Calculated properties

| compound | case | theory | remark | result |
|---|---|---|---|---|
| non-crystalline GeSe2 | reaction Se-Se + H2S → Se-SH + H-Se of one molecule with one Se-Se bond, at one 2.34 Å bond picked for a low transition state and for a low product, with the attacked Se bonded to 1 Se and 1 Ge, and the leaving Se to 1 Se and 1 Ge at an angle of 101° to the bond | rev-vdW-DF2 on r2SCAN+rVV10 geometries | barely checked against measurements; a learned potential made the glass; other bonds change too; probably about 0.2 eV too low, to judge by coupled cluster on molecules; a higher saddle may lie on the way; counted from a lower form of the glass | transition-state energy relative to the gas-phase molecule and pristine glass 0.60 eV |
| non-crystalline Hf2Si2O5N2 | reaction Si-N + H2 → Si-H + H-N of one molecule with one Si-N bond, at one 1.68 Å bond picked as typical, with the attacked Si bonded to 2 O and 2 N, and the leaving N to 2 Si and 1 Hf at angles of 126° and 134° to the bond | rev-vdW-DF2 on r2SCAN+rVV10 geometries | barely checked against measurements; a learned potential made the glass; probably about 0.2 eV too low, to judge by coupled cluster on molecules; the search is unsure in glasses with a metal; the attacked bond doesn't fully break; a higher saddle may lie on the way | transition-state energy relative to the gas-phase molecule and pristine glass 2.59 eV; activation energy relative to the molecule's lowest-energy state next to the bond 1.68 eV |
| a-SiC:H (42 at.% H, Si40C44H60) | reaction Si-Si + CH3OH → Si-OCH3 + H-Si of one molecule with one Si-Si bond, at a 2.47 Å bond chosen as representative, where the Si under attack is bound to 3 C and 1 Si and the departing Si to 3 C and 1 Si, the latter's back bonds at 94°, 119° and 126° to the bond | rev-vdW-DF2 on r2SCAN+rVV10 geometries | barely checked against measurements; the glass is a bond-switching model; probably about 0.2 eV too low, to judge by coupled cluster on molecules | transition-state energy relative to the gas-phase molecule and pristine glass 2.95 eV; activation energy relative to the molecule's lowest-energy state next to the bond 0.90 eV |
| 2×1-reconstructed Si0.5Ge0.5(100) surface, one Cl per dimer atom | etch step Cl(g) → Cl (on its neighbour Si), with none of the surface's bonds parted (the first reaction of Cl• near the Ge-Si back bond of (*Si)2(*SiCl)GeCl), near the site: one Si atom starts bonded to Si at 2.35, Ge at 2.38, Ge at 2.40, Ge at 2.40 Å, 1.22 nm² cell | r2SCAN+rVV10 | this method missed its lab check on barriers; another bond may react more easily; its electronic state is in doubt; one random arrangement of the alloy; semilocal DFT tends to lower or remove radicals' barriers; the etchant has already bound at the start; the saddle may be that of another motion; without the halogen atom's spin-orbit coupling | saddle-point energy relative to the separated reactants -1.55 eV |
| diamond (111) (H-terminated apart from the reacting site) | reaction SiH2(g) → SiH2* (addition to dangling bonds; the Si atom bridges the two sites) at two neighbouring top atoms (bare C and bare C), in-plane supercell area 0.88 nm² | HSE06-D3(BJ)//r2SCAN+rVV10 | r2SCAN+rVV10 missed its lab check on barriers; a lower path may exist; a spin crossing wasn't calculated; a structure isn't fully relaxed; its electronic state is in doubt | ΔETS with reactants at infinite separation as reference -2.84 eV |
| α-cristobalite SiO2(101) with 4.9 single Si-OH groups per nm² | reaction O-Co(C5H5)* + iPrOH → O-Co(OiPr)* + CpH (co-reactant's ligand exchange; following O-H* + CoCp2 → O-Co(C5H5)* + CpH; the grafted Co is bonded to one O and one OH of the surface), in-plane supercell area 1.63 nm² | rev-vdW-DF2//r2SCAN+rVV10 | r2SCAN+rVV10 missed its lab check on barriers; a second program differs on some of this step's energies; the reference surface isn't in its lowest form; the reference surface relaxed to a lower form | ΔETS with reactants at infinite separation as reference 0.16 eV; reverse barrier relative to an intermediate state 0.72 eV |
| non-crystalline Ga2O3 | reaction Ga-O + NH3 → Ga-NH2 + H-O of one molecule with one Ga-O bond, lowest-lying among such bonds considered | r2SCAN+rVV10 | barely checked against measurements; a learned potential made the glass; probably about 0.2 eV too low, to judge by coupled cluster on molecules; the search is unsure in glasses with a metal; the attacked bond doesn't fully break; includes a lasting rearrangement of the glass | transition-state energy relative to the gas-phase molecule and pristine glass -0.32 eV |
| porous carbon-doped oxide (SiCOH) with a methyl-to-silicon ratio of 2:3 (Si27C18O45H54 supercell) | reaction Si-CH3 + HBr → Si-Br + CH4 of one molecule with one Si-CH3 bond, for one 1.84 Å Si–C bond selected for low transition-state energy, attacked Si coordinated by 3 O and 1 C, leaving C by 3 H and 1 Si, at 111°, 111° and 112° to the breaking bond | r2SCAN on r2SCAN+rVV10 geometries | barely checked against measurements; the glass is a bond-switching model; probably about 0.2 eV too low, to judge by coupled cluster on molecules | transition-state energy relative to the gas-phase molecule and pristine glass 1.45 eV; activation energy relative to the molecule's lowest-energy state next to the bond 1.67 eV |